La2FeGaO6 (P4/mmm) by PBEsol => near-Fermi-level density of states (DOS, window half-width ≈ 0.2 eV) 0.293 states/eV per atom, spin polarisation in the vicinity of the Fermi level -65.14 %
TaRe (Cmmm), under uniaxial strain of +1% in the [010] direction, other dimensions fixed by r2SCAN => near-Fermi-level density of states (DOS, window half-width ≈ 0.2 eV) 0.460 states/eV per atom, mean Fermi velocity ⟨vF⟩ 7.326 10⁵ m/s